Calculated properties

rhombohedral gallium(III) nitride [R3m, No. 160], (11-20)-oriented surface / DFT-r2SCAN / surface energy 1.98 J m-2
Tl3PbZrTe4I [P41] / r²SCAN+rVV10 / G 13 GPa / modulus of elasticity in tension 33 GPa
B2 HfPt [Pm-3m, No. 221] / DFT-r2SCAN / smallest eigenvalue of the plasma frequency tensor 6.97 eV / middle principal plasma frequency normalised by the highest 1 / fraction of incident solar radiation absorbed by a flat surface 31 % / visible light transmission (VLT) at 10 nm film thickness 46 % / −Re(ε)/Im(ε) at a wavelength of 633 nm 1.18 / reflectance at 633 nm 71 %
tetragonal TiGe2O6 [P4_2/mnm, No. 136], temperature: 300, grain: 20 / DFT-r2SCAN / phonon thermal conductivity along the c axis at 300 K from r2SCAN Boltzmann transport calculations 20.36 W/m-K
monoclinic Ca2AgO3 [C2/c, No. 15] / DFT-HSE06 / theoretical band-gap energy 1.42 eV
tetragonal NaPb4LaSe6 [I4_1/amd, No. 141], (1 0 0)-oriented surface / DFT-r2SCAN / surface energy 0.25 J m-2
monoclinic Cu2CdSiS4 [Pc, No. 7], (0 3 2)-oriented surface / DFT-r2SCAN (remark: perhaps lowered by a distortion) / surface energy 0.41 J m-2
monoclinic Ga2HfO5 [C2/m, No. 12] / DFT-HSE06 / ΔHf -2.53 eV/atom
monoclinic Pd3CuZn5 [C2/m, No. 12] / DFT-r2SCAN / theoretical band-gap energy 0.00 eV
monoclinic P4O6Se [P2_1/c, No. 14] / r²SCAN+rVV10 / net magnetization 0.00 Bohr magnetons per atom
ScZr6N8 [Fm-3m] / DFT-r2SCAN / bulk modulus 240 GPa
alpha-V2O5 [Pmmn] / r²SCAN+D4 / net magnetization 0.00 Bohr magnetons per atom
cubic Ba6HfO8 [Fm-3m, No. 225], temperature: 300 / Boltzmann equation in PET-MAD, on a structure that the potential relaxed and DFT didn't / directionally averaged lattice contribution to the thermal conductivity at 300 K (MLFF + BTE) 1.63 W/m-K / lattice thermal conductivity (LTC) along the highest-LTC direction, MLFF-based BTE, 300 K 1.63 W/m-K / κL along the lowest-κ direction at 300 K (MLIP, BTE) 1.63 W/m-K / κL anisotropy (max/min) at 300 K from the phonon BTE with an ML potential 1.00 / directionally averaged lattice thermal conductivity κL of the isotopically pure crystal at 300 K from the phonon BTE with an ML potential 1.64 W/m-K / MLIP-BTE average phonon linewidth normalized by frequency at 300 K 6.88 %
trigonal TlAu3S2 [P-3m1, No. 164], (0001)-oriented surface / DFT-PBEsol / ionisation energy 4.72 eV
ReI3 [R-3m], (11-20) surface / DFT-r2SCAN / ionisation energy 5.74 eV
orthorhombic lanthanum indate / DFT-HSE06 / net magnetization 0.00 Bohr magnetons per atom